Computed values

With HSE06, we obtain for the (100) surface of ScRuPtSn in I-4m2 (6.4 Å film) (remark: doubtful: it includes the strain energy of another functional's geometry) a surface formation energy of 1.80 J/m2. With PBEsol, we obtain for the (001) surface of BaAu2SiSe4 in I222 (4.1 Å film) a surface formation energy of 0.31 J/m2. Calculations on the (110) face of Cu₃La₂Ca in P4/mmm, No. 123 (10.0 Å film) with PBEsol yield a surface formation energy of 0.78 J/m2. With r²SCAN, we obtain for the (101) face of FeIn₂S₄ (iron diindium tetrasulfide) in I-42m, No. 121 (4.9 Å film) (remark: doubtful: it includes the strain energy of another functional's geometry) a surface formation energy of 0.42 J/m2. Calculations on the (110) face of AlMo₂Ti in F-43m, No. 216 (4.4 Å film) with PBEsol yield a surface formation energy of 2.30 J/m2. Calculations on the (010) face of AgLaBaS₃ in P2₁/m, No. 11 (8.5 Å film) with r²SCAN yield a surface formation energy of 0.78 J/m2. With PBEsol, we obtain for the (10-10) face of MgZn2-type Tc₂Sc (9.0 Å film) a surface formation energy of 2.36 J/m2. Calculations on the (001) face of Cu₄Pt in I4/m, No. 87 (7.4 Å film) with optB88-vdW (remark: doubtful: it includes the strain energy of another functional's geometry) yield a surface formation energy of 1.90 J/m2. Calculations on the (100) face of AlPd₈Fe₂ in C2/m, No. 12 (19.8 Å film) with LDA (remark: doubtful: it includes the strain energy of another functional's geometry) yield a surface formation energy of 2.40 J/m2. Calculations on the (10-10) surface of CoNiAs in P-62m (5.2 Å film) with MACE-MPA-0 (machine-learned potential) yield a surface formation energy of 1.25 J/m2. With PBEsol, we obtain for the (010) face of PtNiLa₂O₆ in P2₁/c, No. 14 (8.5 Å film) (remark: doubtful) a surface formation energy of 1.25 J/m2. Calculations on the (010) face of MoTa₂Zr₂C₅ in Imm2, No. 44 (4.5 Å film) with PBEsol yield a surface formation energy of 1.78 J/m2. Calculations on the (11-20) face of Al₅Ni in P-3m1, No. 164 (4.2 Å film) with MACE-MPA-0 (machine-learned potential) yield a surface formation energy of 1.12 J/m2. With MS-B86bl, we obtain for the (11-20) surface of TiAuAl in P-6m2 (8.7 Å film) (remark: doubtful: it includes the strain energy of another functional's geometry) a surface formation energy of 1.75 J/m2. With SevenNet-0 (machine-learned potential), we obtain for the (11-20) face of La₂UO₆ in P-3m1, No. 164 (3.9 Å film) a surface formation energy of 0.51 J/m2. Calculations on the (100) face of AlGa₃InP₅ in Imm2, No. 44 (5.9 Å film) with HSE06 (remark: doubtful: it includes the strain energy of another functional's geometry) yield a surface formation energy of 0.89 J/m2. With r²SCAN+D3(BJ)-ATM, we obtain for the (100) surface of ScAsS in P4/nmm (5.5 Å film) a surface formation energy of 1.40 J/m2. With PBEsol, we obtain for the (100) face of CuAg₃ in P4/nmm, No. 129 (8.5 Å film) a surface formation energy of 1.32 J/m2. Calculations on the (001) surface of PtSbAs in P21/c (12.5 Å film) with HISS (remark: doubtful: it includes the strain energy of another functional's geometry) yield a surface formation energy of 0.94 J/m2. With HSE06, we obtain for the (11-20) face of Nb₂CN in P6₃/mmc, No. 194 (7.8 Å film) (remark: doubtful: it includes the strain energy of another functional's geometry) a surface formation energy of 2.55 J/m2. With PBEsol, we obtain for the (010) face of Zn₃MgS₄ in Cm, No. 8 (3.8 Å film) a surface formation energy of 0.43 J/m2. With r²SCAN, we obtain for the (001) surface of SnO2 in Fd-3m (8.9 Å film) a surface formation energy of 1.05 J/m2. Calculations on the (110) face of Pt₈Ir in I4/mmm, No. 139 (5.9 Å film) with vdW-DF2 (remark: doubtful: it includes the strain energy of another functional's geometry) yield a surface formation energy of 1.31 J/m2. Calculations on the (10-10) face of In₆Au₇Sb₂ in P-3m1, No. 164 (7.9 Å film) with r²SCAN+SOC (remark: doubtful: it includes the strain energy of another functional's geometry) yield a surface formation energy of 0.50 J/m2. Calculations on the (010) face of Zr₃Hf₂ScN₆ in C2/m, No. 12 (9.6 Å film) with HSE06 (remark: doubtful: it includes the strain energy of another functional's geometry) yield a surface formation energy of 3.05 J/m2. Calculations on the (110) face of In₄PdY₅ in P4/mmm, No. 123 (9.9 Å film) with LDA (remark: doubtful: it includes the strain energy of another functional's geometry) yield a surface formation energy of 1.20 J/m2. With r²SCAN, we obtain for the (100) face of Ga₆Mg₂Ba in Immm, No. 71 (8.6 Å film) a surface formation energy of 0.81 J/m2. With r²SCAN, we obtain for the (001) face of Tl₂CO₃ (dithallium carbonate) in C2/m, No. 12 (19.2 Å film) a surface formation energy of 0.14 J/m2. With r²SCAN+SOC, we obtain for the (100) face of PtIr₃ in I4/mmm, No. 139 (5.8 Å film) (remark: doubtful: it includes the strain energy of another functional's geometry) a surface formation energy of 2.74 J/m2. Calculations on the (0001) face of Ga₄Ir₂Sc in R-3m, No. 166 (13.8 Å film) with LDA (remark: doubtful: it includes the strain energy of another functional's geometry) yield a surface formation energy of 1.59 J/m2. With PBEsol, we obtain for the (100) face of RbCuCl₃ (rubidium copper trichloride) in I4/mcm, No. 140 (7.0 Å film) a surface formation energy of 0.13 J/m2. With MS0, we obtain for the (11-20) face of CaGeSeO₆ in P312, No. 149 (9.8 Å film) (remark: doubtful: it includes the strain energy of another functional's geometry) a surface formation energy of 1.06 J/m2.